Calculated properties

r²SCAN+rVV10 gives monolayer GeSe contacted by Ru(0001) (remark: the sheet didn't stay whole) a work per unit area to rigidly separate the interface of 2.57 J m-2, a vertical distance between the monolayer and the surface of 2.26 Å, a contact work function of 5.16 eV and a vacuum-level shift ΔE_vac upon sheet adsorption of -0.711 eV.
r²SCAN+rVV10 predicts that cubic Au(111) grown on hexagonal YSi2(10-11) has a separation work of 2.10 J m-2, a minimum distance across the interface d_min of 2.40 Å and a ΔΦ (film relative to the substrate) of 1.22 eV.
r²SCAN+rVV10 predicts that orthorhombic BaI2(001) grown on hexagonal MoSe2(0001) has a separation work of 0.248 J m-2, a minimum distance across the interface d_min of 3.47 Å and an interface dipole (ID) of 0.285 eV.
r²SCAN+rVV10 predicts that Al(111)/Al-terminated LiAlO2(101) (γ-LiAlO2 type) (remark: this method failed a lab check: a work of adhesion's change between two substrates) has an ideal work of separation (W_sep) of 1.60 J m-2, a work of adhesion (capped at twice the metal surface energy) of 1.60 J m-2 and a wetting angle θ of 56.4 °.